First-principles data

compound  system  method  remark  highest harmonic wavenumber of the defect's atoms, with the host held [cm-1]  Bader charge of that F [e]
F_O defect in amorphous InGaZnO4 with a low mass density of 4.75 g cm⁻³  defect charge +1, fluoride anion with one Ga–F bond of 1.93 Å and two In–F bonds of 2.19 and 2.33 Å  r2SCAN meta-GGA  a learned potential made the glass  455  -0.79